First-principles data

Q: What does PBEsol+D3(BJ) give for Ge substituting for P in KPO2F2 (Pnma) (1 in 4) (remark: doubtful: it includes the strain energy of another functional's geometry)?
A: The ΔE_sub is 4.72 eV.